DFT results

HSE predicts that the (001) surface of low-temperature orthorhombic NaCN (Pmmn) (4.9 Å film) has an average nearest-neighbor distance ⟨dNN⟩ of 1.564 Å, an extent of the slab's atomic coordinates along the surface normal of 3.336 Å and a closest atom–atom distance of 1.169 Å.
PBEsol+D3 gives a (010)-oriented monoclinic InGaPSb surface (Cm) (4.2 Å thin film) a CBM depth below vacuum of 3.53 eV.
GGA-PBEsol predicts that a (100)-oriented tetragonal ZrPd2Al5 surface (I4/mmm) (6.1 Å thin film) (remark: doubtful) has an electronic density of states near the Fermi level (within about 0.2 eV) of 0.494 states/eV per atom.
GGA-PBEsol gives orthorhombic Ca2ScO3 (Immm) an atomic volume of 12.4 Å3/atom.
HSE12 gives a neutral tellurium interstitial in tetragonal KInTe2 (I4/mcm) (32-atom simulation cell) a theoretical max. energy gap near EF of 1.993 eV and a theoretical gap between the highest occupied and lowest unoccupied levels of 1.993 eV.
r²SCAN gives a neutral nickel-on-lanthanum antisite defect (7-fold site) in rhombohedral La4Ni3Pb4 (R3) (33-atom simulation cell) an average outward breathing displacement of the defect's nearest neighbours of -0.346 Å and a largest displacement magnitude among host-lattice atoms of 1.682 Å.
PET-OMAD-S (machine-learned potential) predicts that a neutral Al vacancy (site 2 of 3) in CuAl5 (P-6m2) (24-atom cell, Cu-rich) has an E_form of 0.59 eV.
EV93 predicts that a (101)-oriented tetragonal Y2Au2Bi surface (P4/mbm) (10.3 Å thin film) has an electronic density of states near the Fermi level (within about 0.2 eV) of 0.621 states/eV per atom.
r²SCAN gives the (100) surface of Sr2HfS4 (Pbam) (14.6 Å film) a CBM depth below vacuum of 3.40 eV.
r²SCAN gives a neutral vacant germanium site (4-fold site) in tetragonal Sr2Pt4NiGe3 (P-4m2) (30-atom cell, chemical potentials of the pure elements) an E_form of 1.91 eV.
GGA-PBEsol gives a silicon-for-nickel substitution in orthorhombic NiAl3 (Pnma) (substitution level 1/8) (remark: doubtful) a substitution energy E_sub of 2.31 eV.
r2SCAN+D4 predicts that a neutral vacant lithium site in hexagonal LiBaP (P-6m2) (54-atom simulation cell) (remark: doubtful: the moment doesn't fit the electron count, so bands are partly filled on this k-mesh) has a net μ_spin per cell of 0.745 μB and a largest local magnetic moment (spin contribution) of 0.093 μB.